Computed values

- Mg2Pt13Ag5 (C2/m): r2SCAN meta-GGA volume 15.7 Å³ per atom
- BaSr4O5 (R-3m): HSE06 hybrid DFT computed band gap 4.32 eV
- NaAlCr4Te8 (F-43m): r2SCAN meta-GGA computed least direct gap 0.58 eV
- Ca8Hf3GeO16 (P21/m): HSE06 hybrid DFT computed band gap 5.29 eV
- Ca2Y8Th2C15 (P2/m): DFT (PBEsol) shear modulus 51 GPa, Young's modulus 132 GPa
- GdZn7TiV15O48(1-10) slab (P1): r2SCAN meta-GGA surface energy 0.67 J/m²
- Mg2SnI6 (R3m): r²SCAN+rVV10 computed band gap 2.63 eV
- ZnMnMo4O8 (F-43m): r²SCAN+U shear modulus 37 GPa, Young's modulus 103 GPa
- K2MgSn (P21/m), (10-2) surface: r2SCAN meta-GGA surface energy 0.27 J/m²
- La17ScZn17GeSi18 (Pmm2): DFT-LDA bulk modulus 88 GPa
- AgCuIn2Te2Se2 (C2): HSE06 hybrid DFT computed band gap 0.78 eV
- FeOsIrGe(111) slab (F-43m): r2SCAN meta-GGA surface energy 1.91 J/m²
- Zn2PN3 (Cmc21): r²SCANh volume 10.4 Å³ per atom
- La6Ga2Ge(10-10) slab (P-62m): r2SCAN meta-GGA work function 2.76 eV
- Mg16Cd7SnSe8S16 (P1): HSEsol computed band gap with spin-orbit coupling 2.15 eV, density 3.47 g/cm³, energy above competing phases 85 meV/atom
- AlHfTaO6 (P42nm): r2SCAN meta-GGA hole self-trapping energy 0.36 eV, depth of the self-trapped hole's level 1.67 eV